Calculated properties

BEEF-vdW gives the Ir-Pt compound IrPt2 (P-3m1) an in-plane ρλ product of 4.499 10⁻¹⁶ Ω m² and a product of resistivity and electron mean free path along the c direction of 4.548 10⁻¹⁶ Ω m².
HSE06@PBE predicts that gallium aluminum phosphide (GaAl2P3) (P3m1) (+1% uniaxial strain along [0001]) has a theoretical bandgap of 2.2 eV.